crystal & case & method & remark & Arrhenius activation energy of the reaction from the adsorbed state (250 °C) [eV] & log10 of the rate constant of the reaction from the adsorbed state in s⁻¹ (250 °C) & log10 of the reverse rate constant in s⁻¹ (250 °C) & log10 of the reaction probability per collision (250 °C) \\
\hline
bare Ru(0001) & reaction Ru(EtCp)2 → C14H17Ru* + H* (by C-H scission; Ru(EtCp)2 = bis(ethylcyclopentadienyl)ruthenium) at a full inhibitor layer of (3-aminopropyl)triethoxysilane (bound by APTES → SiC9H22NO3* + ½ H2; 1.3 per nm²), less one molecule per cell,, 1.57 nm² cell, gas at 10 Pa & transition-state theory on optB88-vdW//r2SCAN+rVV10 & not checked against measurements; a higher saddle may lie on the way; with estimated vibrations & 0.32 & 10.0 & 7.9 & 0.0 \\